DFT results

Sc6As4TeS (C2/m) was studied in MS1, where its formation enthalpy equals -1.5 eV atom⁻¹. A neutral Au-on-Pd antisite (next to 3 Au, 4 Pd and 5 Pt) in Pt3Pd4Au (C2/m) (32-atom cell) was studied in DFT-HSE06, where its mean density of states in a window of roughly ±0.4 eV centred on EF equals 1.032 states/eV per atom. NbTaY2N4O2 (C2) was studied in DFT-r2SCAN, where its V/N equals 12 Å³/atom. A sheet of CaGe2As2 (R-3m) (1 layer) was studied in DFT-HSE06, where its VBM depth below vacuum equals 4.8 eV. Within WC, a (1 1 0)-oriented Cu2Ba3Si4 surface (C2/m) (7.7 Å film) is found to have a workfunction of 3.0 eV. Within DFT-HSE06, a (0 0 1)-oriented Ni2Co5 surface (C2/m) (5.4 Å film) is found to have a mean density of states in a window of roughly ±0.2 eV centred on EF of 0.185 states/eV per atom, a spin polarization near EF of 26.22 % and a maximum site-projected spin moment of 2.336 μB. Within r2SCAN+rVV10, a (1 0 0)-oriented Cr2ReO6 surface (P42/mnm) (6.7 Å film) is found to have a workfunction of 5.7 eV. Within DFT-r2SCAN, Cu at the Pd position (site 1 of 4) in ZnAu2Pd9 (P4/mmm) (1 in 18) is found to have a mean density of states in a window of roughly ±0.4 eV centred on EF of 0.928 states/eV per atom. a (0001)-oriented Al3Zn4 surface (P63/m) (4.6 Å film) was studied in DFT-PBEsol, where its specific surface energy equals 0.7 J m-2. Si substituting for As in NaH4AsO5 (P21/m) (1 in 4) was studied in r2SCAN+D3(BJ), where its net μ_spin per cell equals 1 μB and its maximum site-projected spin moment equals 0.659 μB. Within DFT-HSE06, a (11-20)-oriented ScY3C2Se2 surface (P3m1) (5.5 Å film) is found to have a specific surface energy of 1.5 J m-2. Within DFT-HSE06, a (0 1 0)-oriented GaAuCa2 surface (Amm2) (8.2 Å film) is found to have a workfunction of 3.1 eV. Within DFT-PBEsol, WTa6Ti (Pm-3) is found to have a V/N of 18 Å³/atom. Within DFT-r2SCAN, Ni2CoTiSi2 (P21/m) is found to have a min. internuclear distance of 2.221 angstrom. a (0 1 0)-oriented SnAu9 surface (C2/m) (6.2 Å film) was studied in DFT-r2SCAN, where its workfunction equals 4.9 eV. Within DFT-r2SCAN, Si at the Zn position (6-fold site) in TiZn2O4 (P4322) (1 in 8) is found to have a calculated maximum gap around the Fermi energy of 2.350 eV and a calculated E_LUMO − E_HOMO of 0.248 eV. Experiment gives undoped TiZn2O4 (cubic inverse spinel, Fd-3m) an optical gap of 3.56 eV (direct Tauc plot, phase assigned within multiphase powder, diffuse reflectance Tauc plot).